Calculated properties

[MACE-MPA-0 (machine-learned potential)] Li5MoNAs2 (P4/mmm): lowest zone-center optical phonon frequency (negative if imaginary) = -162.3 cm-1
[PET-OMat-S (machine-learned potential)] Au-Cu-In compound AuCuIn4 (I422, No. 97): lowest zone-center optical phonon frequency (negative if imaginary) = 32.56 cm-1
[PET-MAD-S 1.6 (machine-learned potential)] molybdenum antimonide (MoSb) (P-6m2, No. 187): lowest zone-center optical phonon frequency (negative if imaginary) = 224.7 cm-1
[r2SCAN] InBNP (P3m1): lowest zone-center optical phonon frequency (negative if imaginary) = 134.7 cm-1